DFT results

- triclinic AlSn4Se6 (P1, no. 1): r2SCAN+rVV10 shifted to the HSE06 gap principal refractive index at 589 nm (13° from a) 3.49, principal refractive index at 589 nm (axis inclined 27° to c) 3.50, principal refractive index at 589 nm (22° from b) 4.14
- C8H11N5 (P-1): r2SCAN+rVV10 shifted to the HSE06 gap refractive index along the a axis at 589 nm 1.58, principal refractive index at 589 nm (35° from b) 1.69, principal refractive index at 589 nm (axis inclined 54° to c) 2.02
- orthorhombic Fr2CuMnS4 (Fddd, no. 70): r2SCAN+rVV10 shifted to the HSE06 gap refractive index along the a axis at 589 nm 1.98, index of refraction along b at a wavelength of 589 nm 2.27, n (E ∥ c, λ = 589 nm) 2.34
- orthorhombic La6N3S4Br (Pnma, no. 62): r2SCAN shifted to the HSE06 gap refractive index along the a axis at 589 nm 2.58, index of refraction along b at a wavelength of 589 nm 2.57, n (E ∥ c, λ = 589 nm) 2.62
- Rb2Ce2VSe6 (C2/m): r2SCAN+rVV10 shifted to the HSE06 gap principal refractive index at 589 nm (axis inclined 4° to c) 2.64, RI at 589 nm (almost normal to the bc plane) 2.88, index of refraction along b at a wavelength of 589 nm 3.03
- tetragonal antimony(III) fluoride (P4/nmm, no. 129): r2SCAN shifted to the HSE06 gap + SOC ordinary index no at 589 nm (E ⊥ c) 1.67, n (E ∥ c, λ = 589 nm) 1.51; vs experiment: SbF3 (Ama2): refractive index 1.667 (at 589 nm, greatest principal value)
- KTl3U2Te6 (C2/m): r2SCAN+rVV10 shifted to the HSE06 gap index of refraction along b at a wavelength of 589 nm 2.19, principal refractive index at 589 nm (axis inclined 9° to c) 3.19, RI at 589 nm (almost normal to the bc plane) 3.65
- orthorhombic FrGdZnS3 (Cmcm, no. 63): r2SCAN+rVV10 shifted to the HSE06 gap refractive index along the a axis at 589 nm 2.32, index of refraction along b at a wavelength of 589 nm 2.20, n (E ∥ c, λ = 589 nm) 2.32
- KLiZnCl4 (P21/m): r2SCAN+rVV10 shifted to the HSE06 gap index of refraction along b at a wavelength of 589 nm 1.67, principal refractive index at 589 nm (9° from a) 1.69, RI at 589 nm (close to the ab-plane normal) 1.70
- Ca2ZnBi2 (P21/c): r2SCAN+rVV10 shifted to the HSE06 gap principal refractive index at 589 nm (axis inclined 33° to c) 4.45, index of refraction along b at a wavelength of 589 nm 4.82, principal refractive index at 589 nm (33° from a) 4.81
- trigonal cesium scandium molybdate (P-3m1, no. 164): r2SCAN shifted to the HSE06 gap ordinary index no at 589 nm (E ⊥ c) 1.84, n (E ∥ c, λ = 589 nm) 1.86
- tetragonal iron indium selenide (I-42m, no. 121): r2SCAN+rVV10 shifted to the HSE06 gap ordinary index no at 589 nm (E ⊥ c) 2.72, n (E ∥ c, λ = 589 nm) 2.79